Q: What does r2SCAN give for PdPtAu [P3m1, no. 156]?
A: The number of 4d electrons per palladium atom in filled states is 9.3, the Pd 4d-band center vs. E_F (occupied states) is -2.35 eV, the number of 5d electrons per platinum atom in filled states is 9.0, the Pt 5d-band center vs. E_F (occupied states) is -2.88 eV, the number of 5d electrons per gold atom in filled states is 9.7 and the Au 5d-band center vs. E_F (occupied states) is -4.17 eV.

Task: estimate the r2SCAN result for HfZrAs2Se2 [Imm2].
Answer: number of 5d electrons per hafnium atom in filled states 2.9, number of 4d electrons per zirconium atom in filled states 2.9, number of 4s electrons per arsenic atom in filled states 1.6, As 4s-band center vs. E_F (occupied states) -10.79 eV, number of 4p electrons per arsenic atom in filled states 3.5 and As 4p-band center vs. E_F (occupied states) -2.91 eV

Task: estimate the r2SCAN result for Ba12PdAu6 [R-3].
Answer: number of 5p electrons per barium atom in filled states 6.0, Ba 5p-band center vs. E_F (occupied states) -14.62 eV, number of 4d electrons per palladium atom in filled states 9.7, Pd 4d-band center vs. E_F (occupied states) -3.31 eV, number of 5d electrons per gold atom in filled states 9.8 and Au 5d-band center vs. E_F (occupied states) -4.83 eV

Q: What does r2SCAN give for Sc3Zn4Ga2 [C2/m, no. 12]?
A: The number of 3d electrons per scandium atom in filled states is 2.1, the Sc 3d-band center vs. E_F (occupied states) is -1.76 eV, the number of 3d electrons per zinc atom in filled states is 9.9, the Zn 3d-band center vs. E_F (occupied states) is -7.50 eV, the number of 4s electrons per gallium atom in filled states is 1.4 and the Ga 4s-band center vs. E_F (occupied states) is -6.85 eV.

Task: estimate the r2SCAN+rVV10 result for Sc4Te4Se [C2/m, no. 12].
Answer: number of 4p electrons per selenium atom in filled states 4.7 and Se 4p-band center vs. E_F (occupied states) -5.24 eV

Q: What does r2SCAN+U give for NiRhTaO6 [P42nm, no. 102]?
A: The number of 3d electrons per nickel atom in filled states is 8.1, the occupied Ni 3d band center relative to the valence band maximum is -2.82 eV, the number of 4d electrons per rhodium atom in filled states is 6.7, the occupied Rh 4d band center relative to the valence band maximum is -3.85 eV, the number of 5d electrons per tantalum atom in filled states is 2.3 and the occupied Ta 5d band center relative to the valence band maximum is -4.38 eV.

Task: estimate the r2SCAN+rVV10 result for Li2SnBr6 [R-3].
Answer: number of 5s electrons per tin atom in filled states 1.2, occupied Sn 5s band center relative to the valence band maximum -7.15 eV, number of 5p electrons per tin atom in filled states 1.9, number of 4p electrons per bromine atom in filled states 5.4 and occupied Br 4p band center relative to the valence band maximum -1.32 eV

Task: estimate the r2SCAN result for RbAcPd6O8 [Pm-3, no. 200].
Answer: number of 4p electrons per rubidium atom in filled states 5.9, Rb 4p-band center vs. E_F (occupied states) -8.93 eV, number of 6d electrons per actinium atom in filled states 1.2, Ac 6d-band center vs. E_F (occupied states) -4.34 eV, number of 5f electrons per actinium atom in filled states 0.6 and Ac 5f-band center vs. E_F (occupied states) -3.61 eV

Task: estimate the r2SCAN+rVV10 result for C30H26F8S2 [P-1, no. 2].
Answer: number of 2p electrons per fluorine atom in filled states 5.2 and occupied F 2p band center relative to the valence band maximum -7.12 eV

Q: What does r2SCAN+rVV10 give for Tl3Ce2NpS6 [C2/m, no. 12]?
A: The number of 6s electrons per thallium atom in filled states is 1.9, the occupied Tl 6s band center relative to the valence band maximum is -5.36 eV, the number of 6p electrons per thallium atom in filled states is 0.9, the number of 5d electrons per cerium atom in filled states is 1.7, the number of 4f electrons per cerium atom in filled states is 1.2 and the occupied Ce 4f band center relative to the valence band maximum is -0.30 eV.

Task: estimate the r2SCAN result for Ba2ThF8 [I4/mmm, no. 139].
Answer: number of 2p electrons per fluorine atom in filled states 5.6 and occupied F 2p band center relative to the valence band maximum -0.98 eV

Task: estimate the r2SCAN+rVV10 result for K2TcI2Br4 [C2/m, no. 12].
Answer: number of 3p electrons per potassium atom in filled states 6.0, occupied K 3p band center relative to the valence band maximum -12.51 eV, number of 4d electrons per technetium atom in filled states 5.4, occupied Tc 4d band center relative to the valence band maximum -2.64 eV, number of 5p electrons per iodine atom in filled states 5.4 and occupied I 5p band center relative to the valence band maximum -1.12 eV

Task: estimate the r2SCAN+U result for Ba3CaU2O9 [P-3m1, no. 164].
Answer: number of 2p electrons per oxygen atom in filled states 4.9 and occupied O 2p band center relative to the valence band maximum -2.94 eV

Task: estimate the r2SCAN result for Sc5Ga [Cmmm, no. 65].
Answer: number of 3d electrons per scandium atom in filled states 1.8, Sc 3d-band center vs. E_F (occupied states) -1.06 eV, number of 4s electrons per gallium atom in filled states 1.3, Ga 4s-band center vs. E_F (occupied states) -6.32 eV, number of 4p electrons per gallium atom in filled states 2.9 and Ga 4p-band center vs. E_F (occupied states) -1.91 eV

Task: estimate the r2SCAN+rVV10 result for C4H3FN2O2 [P21/c].
Answer: number of 2p electrons per carbon atom in filled states 2.1, occupied C 2p band center relative to the valence band maximum -5.99 eV, number of 1s electrons per hydrogen atom in filled states 0.5, occupied H 1s band center relative to the valence band maximum -7.24 eV, number of 2p electrons per oxygen atom in filled states 4.7 and occupied O 2p band center relative to the valence band maximum -3.17 eV

Q: What does r2SCAN give for Hf2Mn4Ga3C3 [C2/c, no. 15]?
A: The number of 5d electrons per hafnium atom in filled states is 3.0, the number of 3d electrons per manganese atom in filled states is 5.7, the Mn 3d-band center vs. E_F (occupied states) is -2.69 eV, the number of 4s electrons per gallium atom in filled states is 1.0, the Ga 4s-band center vs. E_F (occupied states) is -7.42 eV and the number of 4p electrons per gallium atom in filled states is 2.4.